Computed values

We ran DFT-r2SCAN on an O atom (bonded to 3 In and 1 Zn; 3.84 Å from the defect) at interstitial H (charge -1; as a hydroxyl; nearest metals Zn at 2.5 Å, Zn at 2.6 Å, In at 2.6 Å, In at 2.8 Å and Ga at 2.8 Å) in amorphous In-Ga-Zn oxide (In:Ga:Zn = 2:1:1) (remark: not checked against measurements; a learned potential made the glass; metals trap two of the electrons, and in HSE06 such forms are almost never as stable as charge +1; includes a lasting rearrangement of the glass; without the cell's charged background, about 0.2 eV higher per unit of positive charge; with the core hole its sign may differ) and found that its initial-state O 1s core-level binding energy shift relative to the O average in the defect-free film is -0.01 eV and its defect-induced initial-state shift in the O 1s binding energy of the same atom is -0.29 eV.
When adsorbed WF6 on clean NiAl(110) (coverage 1.08 per nm², intact) is calculated with r²SCAN+rVV10 (remark: partly dissociated, with a bond stretched by over 18%; at best metastable, as a reacted form is lower in r2SCAN+rVV10), the shortest adsorbate–surface W–Ni distance is 2.41 Å, the shortest adsorbate–surface F–Al distance is 1.80 Å and the largest-magnitude change in W-F bond length on adsorption (signed) is 0.342 Å.